DFT results

BaSb in P-6m2 was studied in HSE06 hybrid DFT, where its computed energy band gap equals 0.59 eV. Within HSE06 hybrid DFT, ordered Mg0.5Cd0.5Se in P-4m2, #115 is found to have a computed energy band gap of 2.33 eV. Within HISS, ordered CsAuSe0.5Te0.25S0.25 in Imm2, #44 (on the lattice of Rb4Au4Se2TeS) is found to have a computed energy band gap of 2.74 eV. Within HSE12s, TaMo2N3 in Amm2 is found to have a computed energy band gap of 0.00 eV. Cu2Si in Cmcm was studied in DFT-LDA, where its computed energy band gap equals 0.00 eV. Within HSE06 hybrid DFT, cubic Li3Sb (+3% biaxial strain in the (001) plane) is found to have a computed energy band gap of 0.98 eV. Experimentally, unstrained Li3Sb (β, Fm-3m) has a band gap of 1.25 eV. ZrSnSSe3 in P3m1, #156 was studied in DFT-LDA (remark: doubtful: the gap is so narrow that the bands may be crossed or inverted), where its computed energy band gap equals 0.11 eV. Within r2SCANh, Al3NP2 in P-4m2 (-1.5% uniaxial strain along [001]) is found to have a computed energy band gap of 1.37 eV. Within B1WC, In3Sc2YS6 in C2/m, #12 (on the lattice of YSc2In3Se6) is found to have a computed energy band gap of 1.40 eV. Li4NBr in R-3m, #166 was studied in HSE06 hybrid DFT, where its computed energy band gap equals 2.79 eV. ZrSc2N3 in Immm, #71 (-1.5% uniaxial strain along [010]) was studied in HSE12s, where its computed energy band gap equals 0.00 eV. MgCa3PSbI2 in Pm, #6 was studied in DSH, where its computed energy band gap equals 1.76 eV. Within WC, Sc2S3 in R-3 is found to have a computed energy band gap of 1.38 eV. Experimentally, Sc2S3 (Fddd) has a band gap of 2.8 eV. Within GW (G₀W₀@LDA), NOF in P2_12_12_1, #19 (at 3 GPa) (remark: doubtful: the cells may differ in a second way, such as a distortion that only some of them made, so their differences needn't come from the stated change) is found to have a computed energy band gap of 4.92 eV. Cu2Te2S in C2/m, #12 (+3% biaxial strain in the (001) plane) was studied in HSE06 hybrid DFT, where its computed energy band gap equals 0.00 eV. ZnNiRhCa2 in Imm2, #44 (at 9 GPa) was studied in DFT-LDA, where its computed energy band gap equals 0.00 eV.